First-principles data

Task: estimate the scalar-relativistic PBE0 result for the Ti–Sn pair (neutral atoms, isolated) (lowest-energy state found, classical scattering from the repulsive branch, as a function of c.m. collision energy) (remark: not checked against measurements).
Answer: momentum-transfer cross section at 100 eV 4.58 Å², momentum-transfer cross section at 300 eV 2.75 Å², momentum-transfer cross section at 1000 eV 1.43 Å² and momentum-transfer cross section at 3000 eV 0.734 Å²